First-principles data

- monoclinic Cu$_2$HgSnS$_3$Te (Cm), Se$_{\mathrm{S}}$ defect (site 2 of 2), substituted fraction x = 1/12: BEEF-vdW (remark: doubtful: it includes the strain energy of another functional's geometry) substitution energy 0.1 eV
- CsCl-type PdIn, Ga$_{\mathrm{Pd}}$ defect, substituted fraction x = 1/16: r2SCAN (remark: doubtful) substitution energy 1.9 eV